DFT results

crystal & symmetry & system & theory & remark & formation enthalpy [eV per atom] \\
\hline
tetragonal MgZnC & P4/mmm & 2/2 superlattice & r2SCAN & - & 0.36 \\
orthorhombic RhPt$_2$Al$_2$ & Cmmm & - & WC & doubtful: it includes the strain energy of another functional's geometry & -0.87 \\